formula; space group; method; E_form [eV per atom]; experiment
ReNF4; I4; r²SCAN+rVV10; -1.86; -
Ag2GdMg; Fm-3m; r2SCAN; -0.25; -
Mg2N3P; Cmc21; PBE; -0.91; -
Hg2O4S; I-4m2; r2SCAN; -0.92; Hg2O4S (P2/c): formation enthalpy -743.09 kJ/mol, or -1.1002 eV/atom (298 K)
C15 Fe2La; Fd-3m; r2SCAN; 0.22; -
BaTaSe3; P63/mmc; HSEsol; -1.50; -
BBeNaPt2; Fdd2; PBE; -0.43; -
Lu3O4Cl; Cmcm; PBE; -3.29; -